Simulation summary

## aminated monoclinic HfO2(001), with 3.8 bridging NH2 and 3.8 bridging OH per nm², Cl atom (bonded to Hf of the surface; accepting an H bond from N) of reacted Cl2 (split into Cl (on Hf) and Cl (on N)), coverage 0.95 per nm²
r2SCAN+rVV10 results
remark: the surface is metastable, as it has a lower form; other products may be lower
bond length between adsorbate Cl and surface Hf: 2.57 Å
H-bond distance as acceptor, measured to the H on the donor N: 2.38 Å
height h above the top non-H atom of the adsorbate-free slab: 1.1 Å

## α-quartz GeO2 (P3121), Ti on Ge's site, net spin 1 μB at charge +1 and 0 μB at charge 0
HISS results
remark: the same atoms are lower as another defect; the carrier changes its orbital on the way; from an extrapolated curve; such barriers missed their lab check, and real ones can be far lower
classical h⁺ capture barrier (CCD curve crossing, q_initial = 0): 0.06 eV

## Ga2O3 in the amorphous state, O atom (bonded to 3 Ga; 3.97 Å from the defect) at interstitial H (charge -1; as H on metal; nearest metals Ga at 1.6 Å, Ga at 2.0 Å, Ga at 2.7 Å, Ga at 2.9 Å and Ga at 2.9 Å)
r2SCAN results
remark: not checked against measurements; a learned potential made the glass; usually not the lowest form at this charge; without the cell's charged background, about 0.2 eV higher per unit of positive charge; with the core hole its sign may differ
initial-state chemical shift of the O 1s binding energy from its mean in the defect-free film: 0.02 eV
ΔE_B(O 1s, initial state) with respect to the same site in the defect-free cell: -0.35 eV

## defect complex of Al_Ga and F near the interface of amorphous HfO2 on amorphous InGaZnO4, depth in a-InGaZnO4 = 1.0 Å, relative to interface 1
HISS results
remark: one site in one model; shallow levels aren't counted; the passivant doesn't stay bonded at the defect; includes a wider rearrangement of the stack
stable defect charge at E_F − E_V = 0, with E_V that of a-InGaZnO4: 1 e
most stable charge state when E_F lies at the CBM of a-InGaZnO4: -1 e

## the product complex of the gas-phase ligand exchange RuCl4 + Zn(C2H5)2 → Ru(C2H5)Cl3 + Zn(C2H5)Cl, singlet
ωB97X-D3(BJ) results
remark: a ground state's spin is unsure
ΔS(298 K, 1 bar) relative to separated reactants: -189.4 J/(mol K)

## C-type Y2O3, complex of Ca on the Y site and a H interstitial, charge -1, spin 1/2, on the Y site with 6 O at a mean 2.28 Å, about C1 symmetry, nucleus: O with 1 H at 2.09 Å, 3 Y at 2.24 to 2.32 Å and 1 Ca at 2.38 Å, 2.09 Å from the atom with the most spin
r2SCAN on HSE06 geometries results
remark: this charge is never the stable one; in a test radical the isotropic part was over 25% off the all-electron value
isotropic ¹⁷O HFCC: -56.1 MHz
anisotropic part b of the ¹⁷O hyperfine interaction (A∥ = a_iso + 2b): -33.4 MHz

## AlH(CH3)2* + CuCl* → AlH(CH3)2Cl* + Cu* reaction on η2-phase CuAl(001) (Al/Cu-terminated, b < c < a)
harmonic transition-state theory on r2SCAN+rVV10//rev-vdW-DF2 results
remark: the same calculation in rev-vdW-DF2 missed its lab check on barriers
200 °C forward rate constant per site at unit coverages, log10(k/s⁻¹): 4.6
300 °C forward rate constant per site at unit coverages, log10(k/s⁻¹): 6.0
400 °C forward rate constant per site at unit coverages, log10(k/s⁻¹): 6.9
log10 of the reverse rate coefficient in s⁻¹ per surface site at 300 °C, for unit coverages of the reacting species: 10.1

## H-covered AlN(0001), reaction B(C2H5)3(g) + H* → B(C2H5)2* + C2H6(g) (exchange with a surface group; the molecule's C atom bonds to the surface group's H atom, and the rest of the molecule stays on the surface) at a surface Al atom, H on three top atoms in four, 1.00 nm² cell
HSE06-D3(BJ)//r2SCAN+rVV10 results
remark: not checked against measurements
energy change on reactant adsorption (adsorbed minus separated): -1.18 eV
E(separated products) − E(separated reactants): -0.67 eV
ΔE (separated reactants → adsorbed products, before desorption): -0.87 eV
desorption energy E_des of the gaseous product: 0.20 eV

## bare Ir(111), surface Ir atom (bonded to 9 Ir, and to Ru of the adsorbate; level with the adsorbate-free surface's top heavy atom; one of 3 alike) beside intact adsorbed RuCp2, coverage 0.98 per nm²
PBEsol ΔSCF on r2SCAN+rVV10 geometries results
remark: its lab check passed, but had no case like this; partly dissociated, with a bond stretched by over 18%; at best metastable, as a reacted form is lower
Ir 4f7/2 core-level binding energy relative to E_F (calibrated against one experimental peak): 60.49 eV
Ir 4f7/2 binding energy shift relative to the substrate peak: -0.32 eV

## a free-standing (100) film of 6 cation layers cut from non-polar orthorhombic (Pbcn) Hf0.5Zr0.5O2, indexed on a 4.9 × 5.7 × 5.2 Å cell, Hf and Zr in alternate planes, with 1 H2O taken up on each face per 30 Å² cell
HSE06 on r2SCAN+rVV10 geometries results
remark: not checked against measurements; the bare film is only metastable; sensitive to the arrangement of H
shift in bulk-based ionization potential from the bare-slab value (averaged over both surfaces): -0.78 eV

## interstitial O2 molecule in amorphous In-Ga-Zn oxide (In:Ga:Zn = 1:4:1), at a void-edge site hosting molecular O2 (S = 1) at q = 0, one O coordinated to In at 2.50 Å and the other to no metal
HSE06 (relaxed in HSE06) results
remark: a learned potential made the glass; not checked against measurements, and a related check on crystals missed; one site in one model
(0/-2) CTL below the CBM: 0.95 eV
(0/-1) CTL below the CBM: 1.03 eV
(-1/-2) CTL below the CBM: 0.86 eV

## clean (-111) surface of monoclinic ZrO2, ordered monolayer of the thiol C11H24OS (R-SH → RS* + H*, R = 11-hydroxyundecyl, H* on a surface anion)
r2SCAN+rVV10 on rev-vdW-DF2 geometries results
remark: this kind of calculation missed its lab check; at one density or more, protons moved, so the layer isn't quite the equation's product
surface coverage giving the lowest energy per molecule, out of 2.25 and 4.51: 2.25 molecules/nm²